First-principles data

PBEsol gives Re substituting for Co in TaCo2 [Fd-3m] (1 in 16) a unit-cell parameter a of 6.689 Å, a mean dopant-site bond length (CN = 6) of 2.395 Å and a ΔV_atom/V_atom of 2.065 %.